{"compound": "Co₆TiTa", "space_group": "P-6m2", "method": "DFT-PBEsol", "density of states within about 0.2 eV of the Fermi level [states/eV per atom]": 1.171}
{"compound": "L12-ordered Pd₃Co", "method": "DFT-PBE", "remark": "doubtful", "density of states within about 0.2 eV of the Fermi level [states/eV per atom]": 1.616, "mean Fermi velocity [10⁵ m/s]": 2.180}
{"compound": "cubic perovskite NbCaO₃", "method": "DFT-PBE", "density of states within about 0.2 eV of the Fermi level [states/eV per atom]": 0.237}
{"compound": "CoB", "space_group": "Pnma", "system": "at 5 GPa", "method": "SCAN", "remark": "doubtful", "density of states within about 0.2 eV of the Fermi level [states/eV per atom]": 0.157}
{"compound": "gray tin (Sn)", "method": "DFT (r2SCAN)", "density of states within about 0.2 eV of the Fermi level [states/eV per atom]": 0.027}
{"compound": "TiS₂", "space_group": "Fm-3m", "method": "DFT-PBEsol", "remark": "doubtful", "density of states within about 0.2 eV of the Fermi level [states/eV per atom]": 0.946}
{"compound": "NbS2", "system": "sheet", "method": "DFT-PBE", "density of states within about 0.2 eV of the Fermi level [states/eV per atom]": 0.889}
{"compound": "NbCrCSi", "space_group": "R3m", "system": "-0.8% biaxial strain in the (0001) plane", "method": "vdW-DF-cx", "density of states within about 0.2 eV of the Fermi level [states/eV per atom]": 0.920, "mean Fermi velocity [10⁵ m/s]": 2.672, "spin polarisation near the Fermi level [%]": -9.84, "largest spin moment on one atom [μB]": 0.257}
{"compound": "Sn₄Cu₃Au", "space_group": "P2/m", "system": "+1.5% biaxial strain in the (001) plane", "method": "WC", "density of states within about 0.2 eV of the Fermi level [states/eV per atom]": 0.327}
{"compound": "SnIn₄Ag₅", "space_group": "Cm", "system": "+2% biaxial strain in the (010) plane", "method": "PBEsol+D3", "density of states within about 0.2 eV of the Fermi level [states/eV per atom]": 0.335}
{"compound": "MoW₂HfN₄", "space_group": "P-3m1", "system": "+1.2% biaxial strain in the (11-20) plane", "method": "DFT-PBEsol", "density of states within about 0.2 eV of the Fermi level [states/eV per atom]": 0.357, "energy relative to the unstrained cell [meV/atom]": 6.620, "mean in-plane stress, positive in tension [GPa]": 8.682}
{"compound": "AgW", "space_group": "Cmmm", "method": "LAK", "density of states within about 0.2 eV of the Fermi level [states/eV per atom]": 0.637, "mean Fermi velocity [10⁵ m/s]": 5.850}
{"compound": "MoWN₂", "space_group": "P-3m1", "system": "-1.5% biaxial strain in the (0001) plane", "method": "PW91", "density of states within about 0.2 eV of the Fermi level [states/eV per atom]": 0.453, "mean Fermi velocity [10⁵ m/s]": 7.249}
{"compound": "TaGe", "space_group": "F-43m", "method": "DFT-PBE", "density of states within about 0.2 eV of the Fermi level [states/eV per atom]": 0.857, "mean Fermi velocity [10⁵ m/s]": 3.645, "elastic constant C11 [GPa]": 97.75, "elastic constant C12 [GPa]": 84.59, "elastic constant C44 [GPa]": -11.59}
{"compound": "Mn", "space_group": "Fm-3m", "experimental value": "Mn (A12, I-43m): Young's modulus = 196.13 GPa; Mn (α, complex cubic, I-43m): shear modulus = 77.6 GPa", "method": "DFT-PBE", "density of states within about 0.2 eV of the Fermi level [states/eV per atom]": 1.487, "mean Fermi velocity [10⁵ m/s]": 3.998, "shear modulus (Hill average) [GPa]": 133.0, "Young's modulus (Hill average) [GPa]": 345.1, "elastic constant C11 [GPa]": 399.0, "elastic constant C12 [GPa]": 227.1}
{"compound": "Ti₃CN₂", "space_group": "P-3m1", "system": "+1.6% biaxial strain in the (0001) plane, other dimensions held", "method": "DFT-PBEsol", "density of states within about 0.2 eV of the Fermi level [states/eV per atom]": 0.405}
{"compound": "D023 Al₃Hf", "system": "+2.25% biaxial strain in the (100) plane, other dimensions held", "method": "vdW-DF-cx", "density of states within about 0.2 eV of the Fermi level [states/eV per atom]": 0.288}
{"compound": "IrGa₂", "space_group": "P4/mmm", "system": "on the lattice of Ga2Cu", "method": "DFT (LDA)", "density of states within about 0.2 eV of the Fermi level [states/eV per atom]": 0.404, "mean Fermi velocity [10⁵ m/s]": 7.647}
{"compound": "ZrCo₂Si₆", "space_group": "P-3m1", "system": "+1% biaxial strain in the (11-20) plane", "method": "DFT-PBE", "density of states within about 0.2 eV of the Fermi level [states/eV per atom]": 0.304, "energy relative to the unstrained cell [meV/atom]": 2.344, "mean in-plane stress, positive in tension [GPa]": 2.599}
{"compound": "Mn6Cd2CN", "space_group": "P4/mmm", "method": "revPBE", "density of states within about 0.2 eV of the Fermi level [states/eV per atom]": 0.559, "spin polarisation near the Fermi level [%]": -35.95, "largest spin moment on one atom [μB]": 3.190}
{"compound": "Ru₂CaSrO₆", "space_group": "Imm2", "system": "-1% uniaxial strain along [100]", "method": "DFT (r2SCAN)", "density of states within about 0.2 eV of the Fermi level [states/eV per atom]": 0.276, "spin polarisation near the Fermi level [%]": -99.56, "largest spin moment on one atom [μB]": 1.455}
{"compound": "BiAgSe₂", "space_group": "P3m1", "system": "on the lattice of AuBiSe2", "method": "PBE+D3", "density of states within about 0.2 eV of the Fermi level [states/eV per atom]": 0.145}
{"compound": "NiPdPt₂Ge₄", "space_group": "Pm", "system": "at 6 GPa", "method": "optB88-vdW", "density of states within about 0.2 eV of the Fermi level [states/eV per atom]": 0.296}
{"compound": "TiSnS₂Se₂", "space_group": "P3m1", "method": "TPSS", "density of states within about 0.2 eV of the Fermi level [states/eV per atom]": 0.523}